Crystal; System; lab value; Method; Result
penroseite (nickel diselenide); -; -; GGA-PBE; total magnetic moment per atom 0.00 μB per atom
chalcopyrite lithium indium telluride; at the r2SCAN+rVV10 geometry; band gap 1.46 eV (chalcopyrite); r2SCANh; calculated VBM–CBM gap 2.45 eV